DFT results

SCAN+rVV10 predicts that the (110) facet of YB6 (yttrium hexaboride) (space group Pm-3m, no. 221) (14.4 Å thick film) has a work function of 5.25 eV. Experimentally, YB6 (Pm-3m) has a work function of 2.2 eV.
hybrid DFT (HSE06) gives the (100) surface of LuSeO3F (space group P21/m) (8.5 Å film) a mean distance to the nearest neighbour of 1.801 Å, a distance between the film's outermost nuclei of 8.339 Å and a shortest distance between two atoms of 1.660 Å.
SCAN+rVV10 predicts that Al8Ni2Pt3AgIr2 (space group Amm2, no. 38) (remark: doubtful: it includes the strain energy of another functional's geometry) has a formation energy of -0.92 eV/atom.
BEEF-vdW gives As on the Sn site (As_{Sn}) in SnPd7 (space group Fm-3m, no. 225) (sublattice concentration 1/4) a substitution energy of 1.05 eV.
DFT (r2SCAN) gives Zn on the Ga site (Zn_{Ga}) (site 6 of 6) in Ga6NP2As3 (space group Pm, no. 6) (sublattice concentration 1/12) a substitution energy of 0.84 eV.
DFT (r2SCAN) predicts that the (100) facet of In5Ni6Mg (space group C2/m, no. 12) (6.5 Å thick film) has a surface energy of 1.08 J/m2.
DFT-PBEsol predicts that In2AlNP2 (space group Imm2) has an elastic Debye temperature of 356.0 K.
optB86b-vdW predicts that neutral H in an interstitial position (H_{i}) in BiRb2CsF6 (space group R3, no. 146) (40-atom supercell, referenced to the pure elements) (remark: doubtful: it includes the strain energy of another functional's geometry) has a formation energy of 2.04 eV.
WC gives Rb2NbI6 (space group Fm-3m) a formation energy of -1.23 eV/atom.
DFT (r2SCAN) gives ordered Sr2GaSi0.5Ge0.5N (space group Pm, no. 6) a volume of 23.3 Å³/atom.
MACE-MPA-0 (machine-learned potential) gives GeSi8C (space group Cm, no. 8) a shear modulus (Hill average) of 40.99 GPa, a Young's modulus (Hill average) of 103.6 GPa, a Poisson's ratio (Hill average) of 0.263 and a Vickers hardness (empirical estimate) of 6.190 GPa.
DFT-PBEsol predicts that Cs2PdTeSe (space group Pmc21) has an electron effective mass of 0.66 m_e.
hybrid DFT (HSE06) predicts that BiTl4Na4Cs4Sb3 (space group R3m, no. 160) (remark: doubtful: the result may have an error that comes from the set-up or the analysis) has an electron effective mass of 0.33 m_e.
DFT-PBEsol gives Ba3CaTeSe3 (space group Amm2) a volume of 34.3 Å³/atom.
DFT (r2SCAN) predicts that Ba4Sr3CaTe8 (space group R-3m) has an electron effective mass of 0.37 m_e.
hybrid DFT (HSE06) gives InCu2Au (space group I-4m2, no. 119) a density of states within about 0.4 eV of the Fermi level of 0.236 states/eV per atom.
DFT-PBEsol predicts that the (100) facet of Ga2MoNb2 (space group P4/mbm, no. 127) (13.5 Å thick film) has a density of states within about 0.2 eV of the Fermi level of 0.652 states/eV per atom.
DFT-PBEsol gives Ge on the P site (Ge_{P}) (next to 4 In) in GaIn5P4As2 (space group P-4m2, no. 115) (sublattice concentration 1/8) a substitution energy of 1.27 eV.
DFT (r2SCAN) gives the (10-10) facet of Ag2IrY3 (space group P-3m1, no. 164) (17.1 Å thick film) a mean distance to the nearest neighbour of 2.965 Å, a distance between the film's outermost nuclei of 15.68 Å and a shortest distance between two atoms of 2.836 Å.
hybrid DFT (HSE06) gives a (001) slab of Ta2TiGe6 (t_film ≈ 14 Å, surface ∥ parent {0001}_hex) a theoretical band gap of 0.00 eV.
HISS+SOC gives a neutral S-site vacancy (V_{S}) (site 2 of 3) in a sheet of PtHf2S3Se3 (27-site supercell) (remark: doubtful) an electron affinity of 5.49 eV.
DFT (r2SCAN) gives As on the Se site (As_{Se}) (site 1 of 2) in SnHgCu2SSe3 (space group Cm, no. 8) (sublattice concentration 1/12) a lattice constant a of 8.191 Å, a lattice constant b of 8.135 Å, a lattice constant c of 7.016 Å, a mean distance from the doped site to its 4 nearest neighbours of 2.471 Å and a change in volume per atom of -0.240 %.
DFT (r2SCAN) gives the (10-10) facet of AlYMg (space group P6_3/mmc, no. 194) (8.7 Å thick film) a density of states within about 0.2 eV of the Fermi level of 0.966 states/eV per atom.
DFT (r2SCAN) predicts that TaNb3Cr4B8 (space group Cm) has a volume of 9.9 Å³/atom.
SCAN+rVV10 gives Sb on the Sn site (Sb_{Sn}) (site 2 of 3) in Sn5Te7 (space group P-3m1, no. 164) (sublattice concentration 1/15) (remark: doubtful: it includes the strain energy of another functional's geometry) a substitution energy of 0.23 eV.
DFT (r2SCAN) gives the (110) facet of ZnMn2V (space group P4/mmm, no. 123) (4.1 Å thick film) (remark: doubtful) a surface energy of 1.74 J/m2.
optB88-vdW predicts that Mg on the Ga site (Mg_{Ga}) (site 1 of 3) in Al5Ga3N7As (space group Cm, no. 8) (sublattice concentration 1/6) (remark: doubtful: it includes the strain energy of another functional's geometry) has a substitution energy of -0.94 eV.
DFT-PBEsol predicts that Ge on the P site (Ge_{P}) (site 3 of 3) in B5P3AsSb (space group R3m, no. 160) (sublattice concentration 1/12) has a substitution energy of 1.42 eV.
DFT (r2SCAN) gives a two-dimensional (2D) nanosheet of WAg2Se4 (space group I-42m, no. 121) (1L nanosheet) an ionization potential of 5.29 eV.
rev-vdW-DF2 gives a two-dimensional (2D) nanosheet of ordered WS1.5Se0.5 (space group P2_1/m, no. 11) (1L nanosheet) (remark: doubtful) an ionization potential of 5.94 eV.
DFT-PBEsol gives KNa3Ag2SbBi (space group Pm, no. 6) a bulk modulus of 24 GPa.
DFT-PBEsol gives Mn on the vanadium site (Mn_{V}) in B2 RuV (25% Mn-doped) a density of states within about 0.4 eV of the Fermi level of 1.198 states/eV per atom, a spin polarisation near the Fermi level of -2.21 %, a net spin moment of the cell of 3.406 μB and a largest spin moment on one atom of 3.071 μB.